Crystal	Space group	Case	Method	Remark	Result
clean In0.5Ga0.5P(110)	-	reaction PH3(g) → PH2* + H* (dissociative adsorption; PH2 goes to the Ga atom and H to the P atom) at two bonded surface atoms (bare Ga and bare P), 1.36 nm² cell	r2SCAN+rVV10	one random arrangement of the alloy	TS distance between the P and Ga atoms that become bonded 2.38 Å; TS distance between the H and P atoms that become bonded 1.68 Å; TS bond length of the P–H bond that is cleaved 1.78 Å; lower bound on the imaginary vibrational wavenumber of the transition state 922 cm⁻¹
Si	Fd-3m	90° Shockley partial, Burgers vector 1/6⟨112⟩, line along ⟨110⟩, glide plane (111), core structure: glide set, with the double-period reconstruction, dipole array with cores 19 Å apart	r2SCAN meta-GGA	not checked against measurements	shortest Si-Si bond length at the dislocation core 2.31 Å; d_max(Si–Si) at the core 2.46 Å
amorphous phase of In-Ga-Zn-O with 5:1:6 cation stoichiometry	-	O atom (of a hydroxyl; neighbours Ga at 2.05 Å (which has 5 O), Zn at 2.12 Å (5 O), In at 2.22 Å (5 O); H at 0.984 Å; 0.98 Å from the defect) at interstitial H (charge +1; as a hydroxyl; nearest metals Zn at 2.6 Å, Ga at 2.7 Å, Zn at 2.8 Å, Zn at 2.8 Å and In at 2.9 Å)	LAK on r2SCAN geometries	such values missed their lab check; a learned potential made the glass	¹⁷O quadrupole coupling constant (C_Q) -6.08 MHz; EFG tensor asymmetry 0.60
amorphous phase of In-Ga-Zn-O with 1:4:1 cation stoichiometry	-	H atom (of a hydroxyl; nearest O at 0.969 and 2.13 Å; its O has Ga at 1.86 Å (which has 4 O), Zn at 2.02 Å (5 O)) at interstitial H (charge +1; as a hydroxyl; nearest metals Ga at 2.3 Å, Zn at 2.5 Å, Ga at 2.5 Å, Ga at 2.5 Å and Zn at 2.8 Å)	LAK on r2SCAN geometries	such values missed their lab check, which had only other elements; a learned potential made the glass	²H quadrupole coupling constant C_Q 0.286 MHz; EFG tensor asymmetry 0.07
gaseous NiCp2	-	name: bis(cyclopentadienyl)nickel	ωB97M-V//ωB97X-D3(BJ)	may be wrong, to judge by measurements; a structure keeps a stray imaginary mode	AIE 6.59 eV
Sn-for-S substitution in a freestanding 1T-phase HfS2 monolayer	-	-	rev-vdW-DF2	a shallow level, mostly set by the cell's size; depends on the cell's size; such values missed their lab check	(+2/+1) double donor level above the valence band 0.65 eV; (+2/+1) double donor level below the conduction band 0.57 eV; charge-state transition energy E(+2/+1) on the absolute vacuum scale -5.87 eV
clean (10-10)-oriented AlN surface	-	reacted acetic acid (split into C2H3O2 (on Al) and H (on N)), 1.08 nm⁻² coverage	r2SCAN on r2SCAN+rVV10 geometries	other products may be lower	change in the vacuum energy level from the adsorbate-free to the adsorbate-covered surface -0.74 eV
wurtzite-structure AlN containing 16.7 at.% boron and 16.7 at.% gadolinium relative to total cations	-	single-domain, fully relaxed Al32B8Gd8N48 supercell, one special quasi-random structure	GGA-PBEsol	not checked against measurements	e33 1.82 C m⁻²; e31 -0.47 C m⁻²; e15 -0.40 C m⁻²; piezoelectric stress constant e31,f of a clamped thin film -1.20 C m⁻²
amorphous Ta2O5 with 4.7 OH per nm²	-	reaction O-H* + MoO2Cl2 → O-MoO2Cl* + HCl at a full inhibitor layer of bis(dimethylamino)dimethylsilane (bound by SiMe2(NMe2)2 + H* → SiC4H12N* + C2H7N; 3.1 per nm²), less one molecule per cell,, 1.27 nm² cell	rev-vdW-DF2//r2SCAN+rVV10	not checked against measurements; one patch of a glass that a learned potential made; the slab has a lower form	TS energy relative to separated reactants 0.06 eV; reaction barrier from the adsorbed state 0.46 eV; change in transition-state energy on inhibition, inhibited minus uninhibited, most favourable site on each surface 1.20 eV; energy change of reaction from isolated reactants to adsorbed products -0.40 eV; overall energy change of reaction from isolated reactants to isolated products -0.17 eV
amorphous TiO2 with 4.1 OH per nm²	-	reaction O-H* + SiMe3(NMe2) → O-SiMe3* + HNMe2 (SiMe3(NMe2) = (dimethylamino)trimethylsilane), 1.46 nm² cell	r2SCAN+rVV10	one patch of a glass that a learned potential made	Bader atomic charge of the O atom taking part in the reaction, at the transition state -1.11 e; Bader atomic charge of the H atom taking part in the reaction, at the transition state 0.44 e; Bader atomic charge of the Si atom taking part in the reaction, at the transition state 2.98 e; Bader atomic charge of the N atom taking part in the reaction, at the transition state -1.28 e
Ti2GaN	P63/mmc	r2SCAN structure	LAK	-	ρλ along the a axis at constant λ 15.0 ×10⁻¹⁶ Ω m²; ρλ along the c axis at constant λ 14.0 ×10⁻¹⁶ Ω m²; ρ×λ figure of merit (constant mean free path, from the isotropic average of the conductivity tensor) 14.6 ×10⁻¹⁶ Ω m²
3C-GaP	-	phosphorus–gallium divacancy (Vac_P–Vac_Ga), charge -3, spin 1/2, about Cs symmetry, nucleus: Ga with 4 P at 2.35 to 2.37 Å, 3.95 Å from the atom with the most spin, mean of 2 alike	PBEsol on HSE06 geometries	the isotropic part lacks core polarization	gallium-69 contact hyperfine constant 160 MHz; ⁶⁹Ga anisotropic hyperfine parameter b (A∥ = a + 2b) 4.94 MHz